DFT results

At the SevenNet-0 (machine-learned potential) level, BaPdSbO₆ (P312) shows a C44 of 29.46 GPa, a Hill-averaged Poisson ratio of 0.337, a longitudinal wave speed c_L in a polycrystal of 4.689 km s⁻¹, an isotropic aggregate V_S of 2.325 km s⁻¹ and an elastic Debye temperature θ_D of 307.4 K.
According to SevenNet-0 (machine-learned potential), Mg₂YCu₂ (I4/mmm) has a C44 of 14.58 GPa and a Hill-averaged Poisson ratio of 0.428.
According to PET-OMat-S (machine-learned potential), Ti₂PtAl₃ (P3m1) has a C44 of 22.09 GPa, a Hill-averaged Poisson ratio of 0.399, a longitudinal wave speed c_L in a polycrystal of 4.782 km s⁻¹, an isotropic aggregate V_S of 1.963 km s⁻¹ and an elastic Debye temperature θ_D of 260.2 K.
At the PET-OMAD-S (machine-learned potential) level, SrBe₂N₂ (I4/mcm) shows a C44 of 44.01 GPa, a Hill-averaged Poisson ratio of 0.232, a longitudinal wave speed c_L in a polycrystal of 7.192 km s⁻¹, an isotropic aggregate V_S of 4.247 km s⁻¹ and an elastic Debye temperature θ_D of 618.0 K.
At the SevenNet-l3i5+D3(BJ) (machine-learned potential) level, Na2CdTiO4 (I-4) shows a C44 of 31.67 GPa, a Hill-averaged Poisson ratio of 0.365, a longitudinal wave speed c_L in a polycrystal of 5.025 km s⁻¹, an isotropic aggregate V_S of 2.318 km s⁻¹ and an elastic Debye temperature θ_D of 314.7 K.
At the PET-OMat-S (machine-learned potential) level, SnSiO₃ (R3̄) shows a C44 of 9.84 GPa, a Hill-averaged Poisson ratio of 0.206, a longitudinal wave speed c_L in a polycrystal of 4.341 km s⁻¹, an isotropic aggregate V_S of 2.643 km s⁻¹ and an elastic Debye temperature θ_D of 360.6 K.
Experimentally, MgSiO3 (enstatite, Pbca) has a Poisson's ratio of 0.22 and a Debye temperature of 719 K. Experimentally, MgSiO3 (perovskite, Pnma) has a longitudinal speed of sound of 10.7 km/s (300 K) and a transverse speed of sound of 6.53 km/s (298 K). According to rigid-ion Morse (force field), LiNbO3-type magnesium metasilicate has a C44 of 77.36 GPa, a Hill-averaged Poisson ratio of 0.305, a longitudinal wave speed c_L in a polycrystal of 9.424 km s⁻¹, an isotropic aggregate V_S of 4.992 km s⁻¹ and an elastic Debye temperature θ_D of 801.7 K.
At the PBEsol level, Ca₃Mg₃In₂ (P6̄2m) shows a C44 of 24.83 GPa, a Hill-averaged Poisson ratio of 0.312, a longitudinal wave speed c_L in a polycrystal of 4.067 km s⁻¹, an isotropic aggregate V_S of 2.124 km s⁻¹ and an elastic Debye temperature θ_D of 231.7 K.
According to PBEsol, NiSn2 (Fm-3m) has a C44 of 28.33 GPa, a direction-averaged Drude plasma frequency of 6.311 eV, an orientation-averaged ρλ product of 11.32 10⁻¹⁶ Ω m², a Hill-averaged Poisson ratio of 0.336, a longitudinal wave speed c_L in a polycrystal of 4.149 km s⁻¹ and an isotropic aggregate V_S of 2.060 km s⁻¹.
According to PET-OMat-S (machine-learned potential), PdPtBr₆ (R3̄) has a C44 of 6.71 GPa, a Hill-averaged Poisson ratio of 0.360, a longitudinal wave speed c_L in a polycrystal of 2.358 km s⁻¹, an isotropic aggregate V_S of 1.103 km s⁻¹ and an elastic Debye temperature θ_D of 123.1 K.
According to MACE-MPA-0 (machine-learned potential), In₃GaAs₃Sb (R3m) has a C44 of 18.30 GPa, a Hill-averaged Poisson ratio of 0.313, an empirical-model Hv of 3.216 GPa, a longitudinal wave speed c_L in a polycrystal of 3.837 km s⁻¹, an isotropic aggregate V_S of 2.003 km s⁻¹ and an elastic Debye temperature θ_D of 215.3 K.
According to PET-OMAD-S (machine-learned potential), SnPb₃SeTe₃ (R3m) has a C44 of 41.17 GPa, a Hill-averaged Poisson ratio of 0.282, a longitudinal wave speed c_L in a polycrystal of 2.945 km s⁻¹, an isotropic aggregate V_S of 1.623 km s⁻¹ and an elastic Debye temperature θ_D of 170.4 K.
According to PET-OMAD-S (machine-learned potential), Cd5SSe4 (I-4) has a C44 of 21.27 GPa, a highest Γ-point phonon frequency of the simulation cell of 260.9 cm⁻¹, a Hill-averaged Poisson ratio of 0.376, a longitudinal wave speed c_L in a polycrystal of 3.618 km s⁻¹, an isotropic aggregate V_S of 1.615 km s⁻¹ and an elastic Debye temperature θ_D of 179.9 K.
At the SevenNet-l3i5+D3(BJ) (machine-learned potential) level, YAlO2S (P4mm) shows a C44 of 48.93 GPa, a Hill-averaged Poisson ratio of 0.265, a longitudinal wave speed c_L in a polycrystal of 7.149 km s⁻¹, an isotropic aggregate V_S of 4.041 km s⁻¹ and an elastic Debye temperature θ_D of 550.5 K.
According to SevenNet-l3i5 (machine-learned potential), MgCdCu₂O₄ (R3m) has a C44 of 9.70 GPa, a Hill-averaged Poisson ratio of 0.433, a longitudinal wave speed c_L in a polycrystal of 5.035 km s⁻¹, an isotropic aggregate V_S of 1.734 km s⁻¹ and an elastic Debye temperature θ_D of 249.0 K.
At the SevenNet-l3i5 (machine-learned potential) level, BeZnGe₂Bi₄ (I4̄) shows a C44 of 8.67 GPa, a Hill-averaged Poisson ratio of 0.401, a longitudinal wave speed c_L in a polycrystal of 2.666 km s⁻¹, an isotropic aggregate V_S of 1.086 km s⁻¹ and an elastic Debye temperature θ_D of 116.7 K.